Calculated properties

crystal; symmetry; case; theory; remark; result; experiment
PdSnTe; F-43m; -; DFT (PBEsol); -; "mean density of states in a window of roughly ±0.2 eV centred on EF 0.226 states/eV per atom; mean magnitude of the group velocity on the Fermi surface 4.157 10⁵ m/s; G_VRH 21.50 GPa; VRH-averaged elastic modulus E 59.48 GPa; elastic stiffness coefficient c11 129.4 GPa; elastic stiffness coefficient c12 62.62 GPa"; -
CaPdSn; P4/nmm; at the lattice parameters of CaNiSn; DFT (PBEsol); -; mean density of states in a window of roughly ±0.2 eV centred on EF 0.598 states/eV per atom; -
MoP; Fm-3m; -; r2SCAN meta-GGA; -; "mean density of states in a window of roughly ±0.2 eV centred on EF 1.211 states/eV per atom; mean magnitude of the group velocity on the Fermi surface 3.929 10⁵ m/s; energy relative to the WC-type phase 709.4 meV atom⁻¹"; -
TiMo5RuAg; Pmm2; -; DFT (PBEsol); -; "mean density of states in a window of roughly ±0.2 eV centred on EF 0.954 states/eV per atom; G_VRH 81.44 GPa; VRH-averaged elastic modulus E 219.8 GPa; Poisson's ratio (Voigt–Reuss–Hill average) 0.349; aggregate compressional wave velocity VP 5.929 km s⁻¹; shear sound speed (polycrystalline) 2.852 km s⁻¹"; -
TiCu2Al; Fm-3m; +3% uniaxial strain along [110]; HSE06 hybrid DFT; -; "mean density of states in a window of roughly ±0.2 eV centred on EF 0.348 states/eV per atom; mean magnitude of the group velocity on the Fermi surface 6.138 10⁵ m/s; ΔE vs. the undeformed cell 4.294 meV atom⁻¹; uniaxial normal stress (compression negative) 4.376 GPa"; -
Ti3Co2In3; P-62m; at the lattice parameters of Zr3Co2In3; v2-sregTM; -; mean density of states in a window of roughly ±0.2 eV centred on EF 0.684 states/eV per atom; -
In2Ga2P3Bi; R3m; -; SG4; -; mean density of states in a window of roughly ±0.2 eV centred on EF 0.092 states/eV per atom; -
L10 TaIr; -; -; PBEsol+SOC; -; "mean density of states in a window of roughly ±0.2 eV centred on EF 0.758 states/eV per atom; mean magnitude of the group velocity on the Fermi surface 6.085 10⁵ m/s; G_VRH 119.5 GPa; VRH-averaged elastic modulus E 316.2 GPa; elastic stiffness coefficient c11 480.3 GPa; elastic stiffness coefficient c12 168.6 GPa"; -
Sr3In; P4/mmm; -; N12-SX; -; "mean density of states in a window of roughly ±0.2 eV centred on EF 0.700 states/eV per atom; mean magnitude of the group velocity on the Fermi surface 5.278 10⁵ m/s"; -
Cu5InTe; P4/mmm; at the lattice parameters of Ni5InTe; r²SCAN+rVV10; -; mean density of states in a window of roughly ±0.2 eV centred on EF 0.254 states/eV per atom; -
NiAgZn5; P4/mmm; -; DFT (PBEsol); -; mean density of states in a window of roughly ±0.2 eV centred on EF 0.358 states/eV per atom; -
NaRhF6; R-3; -2.4% biaxial strain in the (0001) plane, other dimensions held; AM05; -; "mean density of states in a window of roughly ±0.2 eV centred on EF 0.865 states/eV per atom; spin polarization ratio near the Fermi energy -99.93 %; highest spin moment of any atom 1.114 Bohr magnetons"; -
BaPdAgGa; R3m; -; r2SCAN meta-GGA; -; "mean density of states in a window of roughly ±0.2 eV centred on EF 0.557 states/eV per atom; mean magnitude of the group velocity on the Fermi surface 5.663 10⁵ m/s"; -
Li4ZnCuAl2; Cmmm; -; HSE06 hybrid DFT; -; mean density of states in a window of roughly ±0.2 eV centred on EF 0.257 states/eV per atom; -
PtPdNi2Si2; P4mm; uniaxial [001] strain of -0.8%; DFT-LDA; -; "mean density of states in a window of roughly ±0.2 eV centred on EF 0.142 states/eV per atom; ΔE vs. the undeformed cell 0.644 meV atom⁻¹; uniaxial normal stress (compression negative) -2.223 GPa"; -
YZr2N3; P-3m1; -; r2SCAN meta-GGA; -; "mean density of states in a window of roughly ±0.2 eV centred on EF 0.260 states/eV per atom; G_VRH 156.3 GPa; VRH-averaged elastic modulus E 382.3 GPa; elastic stiffness coefficient c11 427.6 GPa; elastic stiffness coefficient c12 118.3 GPa; elastic stiffness coefficient c13 138.2 GPa"; -
B2 CaPd; -; -; WC; -; mean density of states in a window of roughly ±0.2 eV centred on EF 0.399 states/eV per atom; -
SrCu2Sn2; C2/m; uniaxial [001] strain of +1%; r2SCAN meta-GGA; -; "mean density of states in a window of roughly ±0.2 eV centred on EF 0.372 states/eV per atom; ΔE vs. the undeformed cell 0.595 meV atom⁻¹; uniaxial normal stress (compression negative) 1.001 GPa"; -
TaVNi6; Cmmm; uniaxial [100] strain of +2%; r²SCAN+SOC; -; mean density of states in a window of roughly ±0.2 eV centred on EF 0.526 states/eV per atom; -
CaPdAuGa2; I-4m2; -; optB88-vdW; -; mean density of states in a window of roughly ±0.2 eV centred on EF 0.440 states/eV per atom; -
HfZrTi2N4; Cmmm; -; HSE06 hybrid DFT; doubtful: the k-mesh, or the interpolation on it, may be too coarse; mean density of states in a window of roughly ±0.2 eV centred on EF 0.315 states/eV per atom; -
CdRh2In; Fm-3m; -; DFT-LDA; -; "mean density of states in a window of roughly ±0.2 eV centred on EF 0.349 states/eV per atom; mean magnitude of the group velocity on the Fermi surface 6.148 10⁵ m/s"; -
B2 IrAl; Pm-3m; +0.75% biaxial strain in the (110) plane; r²SCAN+rVV10; -; "mean density of states in a window of roughly ±0.2 eV centred on EF 0.239 states/eV per atom; mean magnitude of the group velocity on the Fermi surface 3.842 10⁵ m/s; ΔE vs. the undeformed cell 2.122 meV atom⁻¹; direction-averaged in-plane stress σip (positive for tension) 3.350 GPa"; -
LaYRu2Si2; P4mm; -; HSE06 hybrid DFT; -; mean density of states in a window of roughly ±0.2 eV centred on EF 0.536 states/eV per atom; -
MoRuAg; I4mm; -; DFT (PBEsol); -; "mean density of states in a window of roughly ±0.2 eV centred on EF 0.757 states/eV per atom; mean magnitude of the group velocity on the Fermi surface 4.209 10⁵ m/s"; -
ScCu4Cd; F-43m; on the lattice of ScCu4In; r2SCAN meta-GGA; -; mean density of states in a window of roughly ±0.2 eV centred on EF 0.477 states/eV per atom; -
manganese aluminum (MnAl); P4/mmm; -; r2SCAN meta-GGA; -; "mean density of states in a window of roughly ±0.2 eV centred on EF 0.516 states/eV per atom; mean magnitude of the group velocity on the Fermi surface 5.447 10⁵ m/s; spin polarization ratio near the Fermi energy -40.95 %; highest spin moment of any atom 3.306 Bohr magnetons"; MnAl (τ, P4/mmm): ordered moment 1.94 μB (for Mn)
Re3Ru5; P-6m2; -; rev-vdW-DF2; -; mean density of states in a window of roughly ±0.2 eV centred on EF 0.737 states/eV per atom; -
B4N3P; P3m1; -; HSE06 hybrid DFT; -; mean density of states in a window of roughly ±0.2 eV centred on EF 0.044 states/eV per atom; -
Lu2WMo; P4mm; -; DFT (PBEsol); -; "mean density of states in a window of roughly ±0.2 eV centred on EF 0.813 states/eV per atom; mean magnitude of the group velocity on the Fermi surface 3.603 10⁵ m/s; G_VRH 54.52 GPa; VRH-averaged elastic modulus E 137.0 GPa; elastic stiffness coefficient c11 233.2 GPa; elastic stiffness coefficient c12 47.35 GPa"; -
YTi2N3; I4/mmm; at 1.5 GPa; revTPSS; -; mean density of states in a window of roughly ±0.2 eV centred on EF 0.400 states/eV per atom; -
NbPt2SSe5; P3m1; -; rVV10; -; "mean density of states in a window of roughly ±0.2 eV centred on EF 0.330 states/eV per atom; G_VRH 26.58 GPa; VRH-averaged elastic modulus E 66.80 GPa; elastic stiffness coefficient c11 137.8 GPa; elastic stiffness coefficient c12 41.65 GPa; elastic stiffness coefficient c13 26.77 GPa"; -